DFT results

DFT (r2SCAN) run on interstitial O at the asymmetric 40.5° grain boundary (5 -14 3)/(-5 -13 6) (Σ23) in bcc Mo, site ranked 36 of 86 from the most stable by a learned potential, 0.66 solute atoms per nm² finished: closest O-Mo approach = 1.98 Å, Bader partial charge on the O solute = -1.24 e, Voronoi volume of the O solute = 11.3 Å3